Computed values

amorphous InGaZnO4 generated with a cooling rate of 270 K/ps, O atom (bonded to 1 Ga and 2 Zn; 3.25 Å from the defect) at an O vacancy holding one H (charge -1; as H on metal; the missing O was bonded to 2 In and 2 Zn; nearest metals Zn at 1.9 Å, In at 2.0 Å, In at 2.5 Å, Zn at 2.8 Å and In at 3.5 Å)
functional: LAK on r²SCAN geometries
remark: such values missed their lab check; a learned potential made the glass; metals trap two of the electrons, and in HSE06 such forms are almost never as stable as charge +1; includes a lasting rearrangement of the glass
¹⁷O QCC (C_Q): 4.06 MHz